First-principles data

GdLaS₃ (Pnma) | r2SCAN | b-axis electron effective mass 0.46 m0 | conduction-band effective mass along c 0.50 m0 | electron effective mass along the a axis 0.52 m0
rhombohedral bismuth triiodide (R3̄) | r2SCAN+rVV10 | Bader partial charge averaged over Bi sites 1.18 e | Bader partial charge averaged over I sites -0.39 e